First-principles data

compound & system & theory & remark & result \\
\hline
reaction Ir(EtCp)(chd)* → Ir(chd)* + (EtCp)* on Ir(111) precovered with 5.0 O per nm² & 1.61 nm² cell, chd: 1,3-cyclohexadiene & rev-vdW-DF2 & this method missed its lab check on clean surfaces' barriers; an adsorbed state may be short-lived; DFT didn't follow the whole path & activation energy from the adsorbed reactant 0.92 eV \\
splitting of surface-bound N$_{2}$H$_{4}$ into 2 surface-bound NH$_{2}$ fragments on the (0001) face of ruthenium already carrying 9.8 CO per square nanometer & 1.02 nm² surface supercell & r2SCAN+rVV10//rev-vdW-DF2 & the same calculation in rev-vdW-DF2 missed its lab check on clean surfaces' barriers & activation energy from the adsorbed reactant 0.91 eV; reverse activation barrier from the separately adsorbed products 2.06 eV; ΔΔE_TS (covered − clean, each vs. gas phase) -0.08 eV \\
bond-breaking step HCOOH* → COOH* + hydrogen adatom on molybdenum (110) with a preadsorbed C$_{6}$H$_{6}$ density of 1.7 nm⁻² & 1.75 nm² surface supercell & r2SCAN+rVV10//rev-vdW-DF2 & the same calculation in rev-vdW-DF2 missed its lab check on clean surfaces' barriers; the barrier may be too high, as the path starts above the reactants' lowest state & activation energy from the adsorbed reactant 0.34 eV; reverse activation barrier from the separately adsorbed products 0.89 eV \\
Si$_{3}$H$_{8}$* → SiH$_{3}$SiHSiH$_{3}$* + H* on NiSi(111) (Ni/Si-terminated) with 1.9 nm⁻² of preadsorbed acetylacetonate & 1.54 nm² cell, acac: acetylacetonate & optB88-vdW//rev-vdW-DF2 & the same calculation in rev-vdW-DF2 missed its lab check on clean surfaces' barriers; an adsorbed state may be short-lived & activation energy from the adsorbed reactant 0.07 eV \\
HCOOH* dissociation to HCOO* + H* at the (100) surface of rhodium & - & optB88-vdW//rev-vdW-DF2 & the same calculation in rev-vdW-DF2 missed its lab check & activation energy from the adsorbed reactant 0.41 eV; transition-state energy referenced to the vapour-phase reactant -0.42 eV \\
reaction Ni(tmeda)Cl2* → Ni(CH3N(CH3)CH2CHN(CH3)CH3)Cl2* + H* on Al-terminated NiAl(100) & tmeda: tetramethylethylenediamine & rev-vdW-DF2 & this method missed its lab check; the barrier may be far too high, as the path may not begin at the reactant's lowest pose; it probably has a faster way to split & activation energy from the adsorbed reactant 1.49 eV; transition-state energy referenced to the vapour-phase reactant -3.72 eV \\
bond-breaking step that turns adsorbed CHCHCHCHCH into adsorbed CHCHCHCHC plus hydrogen adatom on Al/Ru-terminated RuAl(110) & - & optB88-vdW//rev-vdW-DF2 & the same calculation in rev-vdW-DF2 missed its lab check & activation energy from the adsorbed reactant 0.08 eV \\
reaction Zr(N(CH3)2)(Cp)* → Zr(N(CH3)2)* + (Cp)* on Al-terminated D023-ZrAl3(110) & - & r2SCAN+rVV10//rev-vdW-DF2 & the same calculation in rev-vdW-DF2 missed its lab check & activation energy from the adsorbed reactant 2.45 eV \\
TiSi$_{2}$(131) surface step SiF$_{2}$CH$_{3}$(ad) → SiFCH$_{3}$(ad) + F(ad) (Strukturbericht C54, Si/Ti-terminated, cell edges a < b < c) & - & rev-vdW-DF2 & this method missed its lab check; a reactant or product has no intact minimum; further bonds break past the saddle & activation energy from the adsorbed reactant 0.02 eV \\
H atom transfer from adsorbed AlHCl to the Al-terminated Ni$_{2}$Al$_{3}$(10$\bar{1}$1) surface, leaving AlCl* & - & optB88-vdW//rev-vdW-DF2 & the same calculation in rev-vdW-DF2 missed its lab check & activation energy from the adsorbed reactant 0.33 eV \\